When a V(Na)× center in NaTlS3 (space group Cm, No. 8) (30-site supercell) is calculated with r2SCAN+SOC, the calculated widest band gap in the vicinity of the Fermi level is 1.126 eV and the calculated E_LUMO − E_HOMO is 0.000 eV.
We ran HSE06 on CsRbSn2O3 (space group R-3m) and found that its calculated widest band gap in the vicinity of the Fermi level is 1.801 eV and its calculated E_LUMO − E_HOMO is 1.801 eV.
When a Se(As) center in In3Ga2P4As (space group I-4m2, No. 119) (1 out of 5) is calculated with HSE06, the calculated widest band gap in the vicinity of the Fermi level is 1.322 eV and the calculated E_LUMO − E_HOMO is 0.000 eV.
When a V(O)× center (next to 2 Mg, 1 Sn and 1 Zn) in Mg3ZnSn2O8 (space group Imm2, No. 44) (28-site supercell) is calculated with HSE06, the calculated widest band gap in the vicinity of the Fermi level is 2.244 eV and the calculated E_LUMO − E_HOMO is 2.244 eV.
We ran r2SCAN+rVV10 on a neutral O vacancy (site 3 of 4) in Cs2V5O13 (space group I4mm) (40-atom cell) and found that its calculated widest band gap in the vicinity of the Fermi level is 1.723 eV and its calculated E_LUMO − E_HOMO is 0.419 eV.
We ran HSE06 on a Ti(Ga) center (site 1 of 2) in SrGa4O7 (space group C2/c, No. 15) (1 out of 8) and found that its calculated widest band gap in the vicinity of the Fermi level is 3.304 eV, its calculated E_LUMO − E_HOMO is 1.443 eV, its net μ_spin per cell is 1 μB and its maximum spin magnetic moment on a single atom is 0.694 μB.
When a neutral In-on-Sc antisite (site 3 of 3) in Sc3InAl4N8 (space group Cm) (32-atom cell) is calculated with DD-r2SCANH, the calculated widest band gap in the vicinity of the Fermi level is 3.071 eV and the calculated E_LUMO − E_HOMO is 3.071 eV.
We ran HSE06 on chalcopyrite silver gallium telluride and found that its calculated widest band gap in the vicinity of the Fermi level is 1.177 eV and its calculated E_LUMO − E_HOMO is 1.177 eV. Experiment gives it a band gap of 1.32 eV (chalcopyrite, 300 K).
We ran HSE06 on a Cl(Se) center (site 1 of 2) in TiSn3S4Se4 (space group C2, No. 5) (1 out of 8) and found that its calculated widest band gap in the vicinity of the Fermi level is 0.892 eV and its calculated E_LUMO − E_HOMO is 0.000 eV.
We ran LDA on a N(i)× center in Sc2InN3 (space group Pmmm, No. 47) (24-site supercell) (remark: doubtful: the moment doesn't fit the electron count, so bands are partly filled on this k-mesh) and found that its calculated widest band gap in the vicinity of the Fermi level is 0.231 eV and its calculated E_LUMO − E_HOMO is 0.000 eV.
We ran HSE06+D3(BJ) on WMoS3Se (space group Imm2, No. 44) and found that its calculated widest band gap in the vicinity of the Fermi level is 1.036 eV and its calculated E_LUMO − E_HOMO is 1.036 eV.
When Mo substituting for Cu in delafossite LaCuO2 (space group R-3m) (1 in 8) is calculated with HSE06, the calculated widest band gap in the vicinity of the Fermi level is 1.737 eV, the calculated E_LUMO − E_HOMO is 1.737 eV and the net μ_spin per cell is 5 μB.
When a V(I)× center in HfTeHI (space group R3m, No. 160) (28-site supercell) is calculated with DD-r2SCANH, the calculated widest band gap in the vicinity of the Fermi level is 0.798 eV, the calculated E_LUMO − E_HOMO is 0.326 eV, the net μ_spin per cell is 1 μB and the maximum spin magnetic moment on a single atom is 0.054 μB.
When a Se(S) center (site 2 of 2) in Ag2Al2S3Te (space group C2, No. 5) (16.7% Se doping) is calculated with PBEsol, the calculated widest band gap in the vicinity of the Fermi level is 1.344 eV and the calculated E_LUMO − E_HOMO is 1.344 eV.
When tetradymite-type Bi2Te2Se (space group R-3m) is calculated with GW (G₀W₀@r2SCAN), the calculated widest band gap in the vicinity of the Fermi level is 0.606 eV and the calculated E_LUMO − E_HOMO is 0.606 eV. In experiments on Bi2Te2Se (R-3m), the band gap is 0.3 eV.
We ran HSE06 on a N(O) center (2-fold site) in SrH2PbO2Br2 (space group Cm, No. 8) (1 out of 16) and found that its calculated widest band gap in the vicinity of the Fermi level is 1.931 eV, its calculated E_LUMO − E_HOMO is 1.931 eV and its net μ_spin per cell is 1 μB.
When a Ge(C) center (site 3 of 3) in AgC4N3 (silver tricyanomethanide) (space group Ima2, No. 46) (1 out of 32) is calculated with DD-RSH-CAM (remark: doubtful), the calculated widest band gap in the vicinity of the Fermi level is 2.848 eV.
We ran PBEsol0 on an Ir(Cu) center in chalcopyrite copper aluminum diselenide (1 out of 10) and found that its calculated widest band gap in the vicinity of the Fermi level is 2.193 eV, its calculated E_LUMO − E_HOMO is 2.193 eV, its net μ_spin per cell is 2 μB and its maximum spin magnetic moment on a single atom is 1.281 μB. Experiment gives undoped CuAlSe2 (I-42d) a band gap of 2.67 eV (direct).
When a Zn(i)× center in Cd2Zn6S5Se3 (space group P3m1, No. 156) (48-site supercell) is calculated with MN12-SX (remark: doubtful: the cells may differ in a second way, such as a distortion that only some of them made, so their differences needn't come from the stated change), the calculated widest band gap in the vicinity of the Fermi level is 1.661 eV and the calculated E_LUMO − E_HOMO is 0.110 eV.
When a neutral Zn-on-Si antisite in Zn2SnSi2O8 (space group C2/m) (26-atom cell) is calculated with DD-RSH-CAM (remark: doubtful), the calculated widest band gap in the vicinity of the Fermi level is 2.647 eV.
We ran HSE06 on an Al(In)× center (site 4 of 4) in In4Al2P5Sb (space group P1, No. 1) (48-site supercell) and found that its calculated widest band gap in the vicinity of the Fermi level is 1.313 eV and its calculated E_LUMO − E_HOMO is 1.313 eV.
When a Cl(Se) center (site 1 of 3) in Bi3AsSe3 (space group P2_1/m, No. 11) (1 out of 12) is calculated with HSE06 (remark: doubtful: the cells may differ in a second way, such as a distortion that only some of them made, so their differences needn't come from the stated change), the calculated widest band gap in the vicinity of the Fermi level is 0.652 eV and the calculated E_LUMO − E_HOMO is 0.000 eV.
When a Sn(Ga) center in ReGaSi (space group P4/nmm, No. 129) (1 out of 16) is calculated with HSE06, the calculated widest band gap in the vicinity of the Fermi level is 0.591 eV and the calculated E_LUMO − E_HOMO is 0.000 eV.
We ran DD-r2SCANH on HgZn3S3Te (space group Cm) and found that its calculated widest band gap in the vicinity of the Fermi level is 1.204 eV and its calculated E_LUMO − E_HOMO is 1.204 eV.